According to PBEsol, Hf4N2AsSb [P-6m2, no. 187] has a ΔHf of -1.25 eV per atom.